DFT results

formula, symmetry, system, theory, remark, result
La2CoAl8, Cmmm, -, HSE06 hybrid DFT, -, DOS near EF (about ±0.4 eV) 0.273 states/eV per atom
ZrCu2Ga, "P63/mmc, No. 194", "hafnium incorporated on the zirconium sublattice, 1 in 8", r2SCAN meta-GGA, -, DOS near EF (about ±0.4 eV) 0.403 states/eV per atom
V5Se4, "I4/m, No. 87", "silicon incorporated on the vanadium sublattice (12-fold site), 10% Si", r2SCAN meta-GGA, -, DOS near EF (about ±0.4 eV) 0.528 states/eV per atom
CuMnFe4O8, "F-43m, No. 216", -, r2SCAN+rVV10, -, DOS near EF (about ±0.4 eV) 0.451 states/eV per atom; near-EF spin polarization 62.13 %; largest on-site spin moment 4.060 μB
La9Co2Sn3, "P-3m1, No. 164", "neutral lanthanum monovacancy (13-fold site), 28-atom cell", HSE06 hybrid DFT, -, DOS near EF (about ±0.4 eV) 0.616 states/eV per atom
RuCuAl4, "I4/mmm, No. 139", "neutral antisite aluminum on the ruthenium sublattice, 24-atom cell", OFR2, -, DOS near EF (about ±0.4 eV) 0.388 states/eV per atom
IrCo3Si2, Pmc21, "neutral Co-on-Ir antisite, 24-atom cell", DFT-LDA, -, DOS near EF (about ±0.4 eV) 1.034 states/eV per atom; near-EF spin polarization -10.55 %; M_tot per cell 3.942 μB; largest on-site spin moment 0.492 μB
Hf2Pt2Se5Te3, "Pm, No. 6", -, rVV10, -, DOS near EF (about ±0.4 eV) 0.268 states/eV per atom
BaRu2BP, "I4mm, No. 107", -, r2SCAN+SOC, -, DOS near EF (about ±0.4 eV) 0.299 states/eV per atom
Pt2CuAl, "I4/mmm, No. 139", "neutral antisite platinum on the copper sublattice, 32-atom cell", r2SCAN-L, -, DOS near EF (about ±0.4 eV) 0.270 states/eV per atom
NbO, "Pm-3m, No. 221", -, optB88-vdW, -, DOS near EF (about ±0.4 eV) 0.413 states/eV per atom
HfTaB4, "P6/mmm, No. 191", "zirconium incorporated on the hafnium sublattice, 1 in 4", HSE06 hybrid DFT, doubtful, DOS near EF (about ±0.4 eV) 0.207 states/eV per atom
Ni6InGaN, "F-43m, No. 216", -, LAK, -, DOS near EF (about ±0.4 eV) 0.572 states/eV per atom
MgPd4Sn2, R-3m, -, r2SCAN meta-GGA, -, DOS near EF (about ±0.4 eV) 0.445 states/eV per atom
Ba4CuAu2, "C2/m, No. 12", -, r2SCAN meta-GGA, -, DOS near EF (about ±0.4 eV) 0.761 states/eV per atom; VRH shear modulus G 9.82 GPa; isotropic Young's modulus in the Voigt–Reuss–Hill (VRH) scheme 25.43 GPa; Voigt-Reuss-Hill Poisson ratio ν_VRH 0.294; longitudinal acoustic velocity (polycrystalline average) 2.364 km s⁻¹; transverse wave speed cT in a polycrystalline solid 1.277 km s⁻¹
VCr2Mn, "F-43m, No. 216", "neutral manganese monovacancy, 32-atom cell", r2SCAN meta-GGA, doubtful, DOS near EF (about ±0.4 eV) 0.486 states/eV per atom; near-EF spin polarization 20.18 %; M_tot per cell 3.251 μB; largest on-site spin moment 3.053 μB
Ta3V2C5, "R-3m, No. 166", "neutral tantalum monovacancy (site 1 of 2), 40-atom cell", r2SCAN-L, -, DOS near EF (about ±0.4 eV) 0.365 states/eV per atom
Zr3Pt2PdZn3, "P31m, No. 157", -, DFT-LDA, -, DOS near EF (about ±0.4 eV) 0.647 states/eV per atom
Mg2Pt5Au, "Pbam, No. 55", -, HSE06 hybrid DFT, -, DOS near EF (about ±0.4 eV) 0.592 states/eV per atom
PtTe2, "P-3m1, No. 164", -, r2SCAN+SOC, -, DOS near EF (about ±0.4 eV) 0.386 states/eV per atom
Mg2Ir5AlB2, "P4/mbm, No. 127", -, mBEEF, -, DOS near EF (about ±0.4 eV) 0.289 states/eV per atom
Y2Co5Ni5, "Pmmm, No. 47", "palladium incorporated on the cobalt sublattice (next to 3 Co and 5 Ni), 1 in 10", HSE06 hybrid DFT, "doubtful: the cells may be in different spin or electronic states, so their differences needn't come from the stated change", DOS near EF (about ±0.4 eV) 0.317 states/eV per atom; near-EF spin polarization -18.01 %; M_tot per cell 21.08 μB; largest on-site spin moment 2.156 μB
Pd4Ni2Ge2Si, "Amm2, No. 38", "zinc incorporated on the palladium sublattice (site 1 of 3), 1 in 16", DFT (PBEsol), -, DOS near EF (about ±0.4 eV) 0.218 states/eV per atom
Mg6RhIn2, "P31m, No. 157", "neutral indium monovacancy, 54-atom cell", HSE06 hybrid DFT, -, DOS near EF (about ±0.4 eV) 0.322 states/eV per atom
TiNb3C2N2, I4/mmm, "neutral N interstitial, 32-atom cell", DFT (PBEsol), -, DOS near EF (about ±0.4 eV) 0.374 states/eV per atom
Sc8SnSiGe2S4, "C2/m, No. 12", -, DFT (PBEsol), -, DOS near EF (about ±0.4 eV) 0.407 states/eV per atom; alloy formation enthalpy from the P2/m parent compounds Sc4SnGeS2 and Sc4SiGeS2 9.385 meV/atom
RhSn2, "I4/mcm, No. 140", -, LAK, -, DOS near EF (about ±0.4 eV) 0.360 states/eV per atom
A15 Mo3Sn, "Pm-3n, No. 223", "lutetium incorporated on the tin sublattice, 1 in 8", MS-B86bl, -, DOS near EF (about ±0.4 eV) 0.574 states/eV per atom
TiAl3, "I4/mmm, No. 139", "tantalum incorporated on the aluminum sublattice (site 5 of 5), 4.17% Ta", r2SCAN+rVV10, -, DOS near EF (about ±0.4 eV) 0.389 states/eV per atom
L10 CoPt, -, "iridium incorporated on the platinum sublattice, 25% Ir", r2SCAN+SOC, -, DOS near EF (about ±0.4 eV) 0.898 states/eV per atom; M_tot per cell 9.999 μB; largest on-site spin moment 2.100 μB; magnitude of the largest atomic orbital magnetic moment 0.090 μB
ScPdIn2, "C2/m, No. 12", "tin incorporated on the indium sublattice (12-fold site), 1 in 16", r2SCAN meta-GGA, -, DOS near EF (about ±0.4 eV) 0.530 states/eV per atom
TaPt2SSe5, "Cm, No. 8", -, HSE06+D3(BJ), -, DOS near EF (about ±0.4 eV) 0.317 states/eV per atom